DFT results

TiCo7 intermetallic (space group P-6m2, no. 187) ((0001)-plane biaxial strain: -0.75%) was studied in r2SCAN (remark: doubtful), where its magnetic moment equals 1.22 Bohr magnetons per atom.

Within PBEsol, Pb2CuWO6 (lead copper tungsten oxide) (space group Fm-3m, no. 225) (lattice parameters set to Pb2MnWO6 values) is found to have a magnetic moment of 0.10 Bohr magnetons per atom.

VPbO2 (vanadium lead oxide) (space group R-3m, no. 166) was studied in HISS, where its magnetic moment equals 0.49 Bohr magnetons per atom.

Within r2SCAN, Ni6ZnIn intermetallic (space group P-6m2, no. 187) is found to have a magnetic moment of 0.30 Bohr magnetons per atom.

Heusler-type Mn3Si was studied in rSCAN, where its magnetic moment equals 0.74 Bohr magnetons per atom.

BiIn2FeO6 (bismuth indium iron oxide) (space group R3, no. 146) was studied in TASK (remark: not the ground state), where its magnetic moment equals 0.50 Bohr magnetons per atom.

Within PBEsol, MnFe4Co2Pd intermetallic (space group P4/mmm, no. 123) is found to have a magnetic moment of 2.12 Bohr magnetons per atom.

Mn6FeGaO2 (manganese iron gallium oxide) (space group Fm-3m, no. 225) (lattice parameters set to Mn6FeGaN2 values) was studied in rMS-RPBEl, where its magnetic moment equals 1.84 Bohr magnetons per atom.

Within LDA+SOC, Sc2TiGe (space group Cmcm) is found to have a magnetic moment of 0.54 Bohr magnetons per atom.

CoMn2Ni6 (space group C2/m) (on the lattice of CoPd2Ni6) was studied in r2SCAN, where its magnetic moment equals 1.43 Bohr magnetons per atom.

Within r2SCAN+rVV10, VSn2PtSe8 (space group P-3m1) is found to have a magnetic moment of 0.09 Bohr magnetons per atom.

Within BEEF-vdW, DyCu2Ga2 intermetallic (space group I4/mmm, no. 139) (lattice parameters set to DyCu2Si2 values) is found to have a magnetic moment of 0.97 Bohr magnetons per atom.

MnReB8 (manganese rhenium boride) (space group P2/m, no. 10) (lattice parameters set to MnFeB8 values) was studied in HSE06, where its magnetic moment equals 0.06 Bohr magnetons per atom.

NpCuNO (space group P4/nmm, no. 129) was studied in PBEsol+SOC, where its magnetic moment equals 0.66 Bohr magnetons per atom.

MnS6F2 (space group C2/m, no. 12) (ferromagnetic order) was studied in HSE06, where its magnetic moment equals 0.56 Bohr magnetons per atom.

FeCo5Ga2 intermetallic (space group I4/mmm, no. 139) was studied in PBEsol, where its magnetic moment equals 1.11 Bohr magnetons per atom.

Within r2SCAN, delafossite SmCuO2 is found to have a magnetic moment of 1.25 Bohr magnetons per atom.

MgMnRu4Ga2 intermetallic (space group P4/mmm, no. 123) (ordering with P4/mmm symmetry, 100% of pairs unlike) was studied in r2SCAN, where its magnetic moment equals 0.16 Bohr magnetons per atom.

Within r2SCAN, CeCuPb intermetallic (space group P6_3/mmc, no. 194) (remark: doubtful: it relaxed to a cell whose proportions differ from the given one's by over 8%) is found to have a magnetic moment of 0.35 Bohr magnetons per atom.

CdCr2VO6 (cadmium chromium vanadium oxide) (space group R3, no. 146) (ordering with R3 symmetry, 12% of pairs unlike) was studied in r2SCAN+rVV10, where its magnetic moment equals 0.70 Bohr magnetons per atom.

CoNiAl2 intermetallic (space group Fm-3m, no. 225) (lattice parameters set to NiAgAl2 values) was studied in GAM, where its magnetic moment equals 0.33 Bohr magnetons per atom.

Within r2SCAN, Ce2PdIn8 intermetallic (space group P4/mmm, no. 123) (under uniaxial strain of +3% in the [100] direction) is found to have a magnetic moment of 0.19 Bohr magnetons per atom.

CoNi4Ag3 (space group P4mm) (+1.5% biaxial strain in the (100) plane) was studied in PBEsol, where its magnetic moment equals 0.47 Bohr magnetons per atom.

Within r2SCAN, V2Pd3Pt3 (space group Fmmm) is found to have a magnetic moment of 0.33 Bohr magnetons per atom.

Within r2SCAN, Ni4Au3 (space group I4/mmm) (spins ferromagnetic) is found to have a magnetic moment of 0.39 Bohr magnetons per atom.

Within HSE06, Sc5Fe4Cu intermetallic (space group P4/mmm, no. 123) (remark: doubtful: the cell isn't fully relaxed) is found to have a magnetic moment of 1.02 Bohr magnetons per atom.

CuAl2-type FeSn2 was studied in r2SCAN+rVV10, where its magnetic moment equals 0.64 Bohr magnetons per atom.

Mn2AlPt (space group P4/mmm) was studied in HSE06 (remark: not the ground state), where its magnetic moment equals 2.00 Bohr magnetons per atom.

CoIr4Fe3 intermetallic (space group I4/mmm, no. 139) was studied in PBEsol+SOC, where its magnetic moment equals 0.78 Bohr magnetons per atom.

Rb2CrCl2Br2 (space group I4/mmm) (spins ferromagnetic) was studied in r2SCAN, where its magnetic moment equals 0.57 Bohr magnetons per atom.

Within HSE06, HfMnAu6 intermetallic (space group C2/m, no. 12) (under uniaxial strain of +2.4% in the [010] direction) is found to have a magnetic moment of 0.58 Bohr magnetons per atom.

Within HSE06, CsCrTe2 (cesium chromium telluride) (space group R3m, no. 160) (under 1 GPa) is found to have a magnetic moment of 0.75 Bohr magnetons per atom.